Calculated properties

r2SCAN+rVV10 run on TiN(111), with a full layer of NH in the places of the next N, etch step *Ti + *NH2 + HF(g) → *Ti-F + NH3(g) (HF turning NH2 into NH3; once the site has reacted with 1 HF), surface unit cell of 0.93 nm² finished: Ti-F separation at the saddle point (bond formed in the reaction) = 2.88 Å, N-H separation at the saddle point (bond formed in the reaction) = 1.60 Å, fluorine-hydrogen distance in the transition-state geometry, for the bond that breaks = 0.98 Å, N–Ti separation at the saddle point (shortest of 3 bonds broken in the reaction) = 2.23 Å, N–Ti separation at the saddle point (longest of 3 bonds broken in the reaction) = 2.37 Å, lower bound on the imaginary frequency of the transition state = 72 1/cm
r2SCAN+rVV10 run on tetragonal SrTiO3(001) (clean, TiO2-terminated), etch step *TiF + HF(g) → *TiF-F + H (on 1 O) (HF splitting its H-F bond; once the site has reacted with 1 HF), surface unit cell of 1.21 nm² finished: Ti-F separation at the saddle point (bond formed in the reaction) = 2.50 Å, fluorine-hydrogen distance in the transition-state geometry, for the bond that breaks = 1.33 Å, lower bound on the imaginary frequency of the transition state = 120 1/cm
r2SCAN+rVV10 run on α-cristobalite SiO2 cut along the (101) plane and hydroxylated to 4.9 Q³ Si–OH groups per nm², etch step (*O)3Ti(OH) + HF(g) + H2O(g) → (*O)3TiF + H2O(g) + H2O(g) (HF replacing OH, with H2O as the proton's relay; Ti in place of the reacting Si atom), 1.63 nm² supercell (remark: the saddle covers only a later part of the step) finished: Ti-F distance at the transition state (a bond that the reaction forms) = 1.81 Å, O-H distance at the transition state (a bond that the reaction forms, shorter of two) = 0.96 Å, O-H distance at the transition state (a bond that the reaction forms, longer of two) = 0.97 Å, fluorine–hydrogen separation in the transition state for the bond that breaks = 1.97 Å, oxygen–hydrogen separation in the transition state for the bond that breaks = 2.79 Å, titanium–oxygen separation in the transition state for the bond that breaks = 3.15 Å